Calculated properties

- Ca3MgS4 (P4/mmm): r2SCAN volume per atom 22 Å³/atom
- Lu2Mn12P7 (P-6): r2SCAN volume per atom 14 Å³/atom
- ordered RaTe0.2S0.8 (C2/m): r2SCAN+rVV10 volume per atom 38 Å³/atom
- HfNa2SeS2 (C2/m): r2SCAN volume per atom 22 Å³/atom
- ordered CsGdSe0.5S1.5 (P3m1): r2SCAN+rVV10 volume per atom 30 Å³/atom
- RhSr2Si (Amm2): r2SCAN volume per atom 28 Å³/atom
- Al4AuIrSr2 (Amm2): r2SCAN volume per atom 23 Å³/atom
- Ga4Mn3AcO12 (Im-3): r2SCAN+U volume per atom 10 Å³/atom
- UPaSb4 (P4mm): r2SCAN+rVV10 volume per atom 27 Å³/atom
- Ag3Cu (P4/nmm): r2SCAN volume per atom 16 Å³/atom
- V12Zn6MgO24 (P1): r2SCAN+U volume per atom 11 Å³/atom
- Sn2SrTe3 (P-3m1): r2SCAN+rVV10 volume per atom 34 Å³/atom
- ordered Cs0.5Rb0.5Te0.5Se1.5 (C2/m): r2SCAN+rVV10 volume per atom 41 Å³/atom
- Ni8Ta (I4/mmm): r2SCAN volume per atom 11 Å³/atom
- C19H13N (C2/c): r2SCAN+rVV10 volume per atom 9 Å³/atom
- Sc6CP2Se3 (C2/m): r2SCAN volume per atom 19 Å³/atom